Simulation summary

## CoPt4Ni3Si4 (Pm)
SevenNet-0 (machine-learned potential) results
average volume per atom: 12.9 Å3/atom

## CoPd3Pt3 (R3m), on the lattice of CoPd3Ni3
r2SCAN results
nearest-neighbor distance averaged over all atoms: 2.562 angstrom
average Pt-site bond length (12 nearest neighbors): 2.620 angstrom

## YbFCl (P4/nmm), at 6 GPa
SCAN results
average volume per atom: 14.5 Å3/atom

## Fe2Rh2Pd3 (R3m, #160)
r2SCAN results
remark: doubtful
average volume per atom: 14.1 Å3/atom

## C14H8O2 (P21/c, #14)
r2SCAN+D3(BJ) results
calculated E_gap: 2.91 eV

## Hf3InP (Cmcm, #63), +0.8% uniaxial deformation along [010]
HISS results
DOS within ~0.2 eV of EF: 0.497 states/eV per atom

## Mn2NiZnC (P4/mmm, #123)
SCAN results
DOS within ~0.2 eV of EF: 0.523 states/eV per atom
spin polarization near the Fermi level: -34.60 %
largest on-site spin moment: 3.382 Bohr magnetons

## L12 VCo3, +2.4% biaxial strain parallel to (001)
PET-OMat-S (machine-learned potential) results
strain-induced change in total energy: 11.44 meV/atom
mean biaxial stress (tension positive): 6.641 GPa